Simulation summary

We ran r²SCAN+rVV10 on tetragonal TiAl(110) deposited on tetragonal Cu<sub>2</sub>ZnSnSe<sub>4</sub>(100) and found that its minimum atom–atom distance between film and substrate is 2.46 Å and its interfacial dipole energy is -0.35 eV.